First-principles data

We ran rev-vdW-DF2 on an ordered monolayer of the carboxylic acid C7HF5O2 (R-COOH → RCOO* + ½ H2, R = pentafluorophenyl) on clean Ni(111) (2-molecule cell, 3.21 molecules/nm²) and found that its mean number of surface anchoring bonds is 2 per molecule and its mean bonding distance between oxygen in the molecule and nickel in the surface is 1.93 angstrom.

We ran rev-vdW-DF2 on an ordered monolayer of the thiol C6H6S (R-SH → RS* + ½ H2, R = phenyl) on bare Nb(110) (3.72 molecules per nm², 2 per cell) (remark: a ring has leant over, and binds through its carbons) and found that its mean number of surface anchoring bonds is 9 per molecule, its mean bonding distance between carbon in the molecule and niobium in the surface is 2.50 angstrom and its mean bonding distance between sulfur in the molecule and niobium in the surface is 2.58 angstrom.

When an ordered monolayer of the phosphonic acid C6H7O3P (R-PO(OH)2 → RPO3H* + H*, R = phenyl, H* on a surface anion) on adsorbate-free wurtzite-structure ZnO(10-10) (1-molecule cell, 2.98 molecules/nm²) is calculated with rev-vdW-DF2, the mean number of surface anchoring bonds is 2 per molecule and the mean bonding distance between oxygen in the molecule and zinc in the surface is 1.96 angstrom.

We ran rev-vdW-DF2 on an ordered monolayer of the phosphonic acid C6H2F5O3P (R-PO(OH)2 → RPO3H* + ½ H2, R = pentafluorophenyl) on clean Al(111) (1-molecule cell, 2.9 molecules/nm²) and found that its mean number of surface anchoring bonds is 2 per molecule and its mean bonding distance between oxygen in the molecule and aluminum in the surface is 1.94 angstrom.